rVV10 run on HfS2 (I4_1/amd) (remark: doubtful: it includes the strain energy of another functional's geometry) finished: E − E(P42/nmc) = -129.4 meV/atom
LDA run on ZrSe2 (Fm-3m) (remark: doubtful: it includes the strain energy of another functional's geometry) finished: E − E(P42/nmc) = 58.66 meV/atom
PET-MAD-S 1.6 (machine-learned potential) run on ZrS2 (I4_1/amd) finished: E − E(P42/nmc) = -121.0 meV/atom